CuSc2Te2F4 (Pmma) by DFT (r2SCAN) → net magnetization 0.0 μB per atom
SrBi2O6 (P-31m) by HSE06 with spin-orbit coupling → calculated electronic band gap 2.8 eV; vs observed: optical gap = 2.0 eV (diffuse reflectance)
LiNbVMoB6 (Pnma) by DFT (r2SCAN) → ρ_calc 5.66 g/cm^3, energy above the lowest-energy combination of other phases 82 meV/atom, E_coh 6.12 eV atom⁻¹, DOS(EF) 0.26 per eV per atom
MgMn3O4 (P63mc) by r2SCAN+U → energy gain of the lowest magnetic state found (collinear or noncollinear) over the trial's own order 10.6 meV per magnetic atom, energy gain of noncollinear order at fixed geometry 13.0 meV per magnetic atom, ∠(Si, Sj) for the closest spins that are neither parallel nor antiparallel 120 deg, E(lowest collinear) − E(noncollinear) 10.6 meV per magnetic atom, stabilisation energy of non-coplanar magnetic order with respect to the lowest-energy planar or collinear order 0.0 meV per magnetic atom, stabilisation of the most favourable collinear or non-collinear magnetic structure with respect to FM 117 meV per magnetic atom
Li2BeCl4 (Pmn21) by r2SCAN0 → ΔHf -1.9 eV atom⁻¹; vs observed: Li2BeCl4 (phase not stated): formation enthalpy = -1320 kJ/mol, or -1.9544 eV/atom (298 K)
Mg2Ta7V2Be32C26 (P4/mmm) by DFT (r2SCAN) → modulus of rigidity 207 GPa, Young's modulus 471 GPa
GdRuO4 (Pca21) by DFT (r2SCAN) → max. AM spin splitting 0.18 eV, average altermagnetic spin splitting 0.025 eV, energy of the lowest non-altermagnetic order relative to the lowest altermagnetic order 1.4 meV per magnetic atom
MgV2TcO6 (R3) by DFT (r2SCAN) → maximum atomic magnetic moment μ_max 1.51 μ_B, volume magnetization μ0M 0.11 T, absolute spin polarisation at the Fermi level 100 %, magnetic energy difference ΔE = E_other − EFM (lowest-energy other order) -176.2 meV per magnetic atom
Ni2IrO5 (P-1) by r2SCAN+U → average volume per atom 10 Å³ per atom
K2Co(SeO4)2·2H2O (P-1) by PBEsol+DMFT at 600 K → relative spectral weight of the magnetic ions at the poorer edge of that gap 25 %
V33Cr3B16As6 (I4) by DFT (r2SCAN) → bulk modulus B0 245 GPa
MgCr2ZrTe5 (P21/m) by r2SCAN+rVV10 → average volume per atom 26 Å³ per atom
Ba3Mo2As4 (Cm) by DFT (r2SCAN) → average volume per atom 30 Å³ per atom
Fe8Ni (P63/mmc) by DFT (r2SCAN) → ρ_calc 7.86 g/cm^3, energy above the lowest-energy combination of other phases 95 meV/atom, E_coh 4.61 eV atom⁻¹, DOS(EF) 0.55 per eV per atom
RuNb2O7 (P21212) by r2SCAN+rVV10 → average volume per atom 11 Å³ per atom
Li5Fe3O8 (C2) by r2SCAN+U → calculated direct band gap 1.17 eV
Y2O3 (Pnma), no spin by r2SCAN+U → ΔHf -3.9 eV atom⁻¹; vs observed: Y2O3 (Ia-3): formation enthalpy = -1900 kJ/mol (298 K)
Ti4Te5 (C2/c) by r2SCAN+rVV10 → ΔHf -0.8 eV atom⁻¹
WO3(N2O4) (P21) by r2SCAN+rVV10 → net magnetization 0.0 μB per atom
rocksalt RbF by DFT (r2SCAN) → net magnetization 0.0 μB per atom
Mg3ScN3 (P2/m) by DFT (r2SCAN) → calculated electronic band gap 2.4 eV
MgPtTe (F-43m), (100) surface by r2SCAN+rVV10 → vacuum work function 4.2 eV
Cs2ErInBr4Cl2 (P21/c) by r2SCAN+rVV10 → ρ_calc 4.18 g/cm^3, energy above the lowest-energy combination of other phases 31 meV/atom
Y3B (Cmcm) by DFT (r2SCAN) (remark: the magnetic order is undecided) → maximum atomic magnetic moment μ_max 0.06 μ_B, volume magnetization μ0M 0.03 T, absolute spin polarisation at the Fermi level 1 %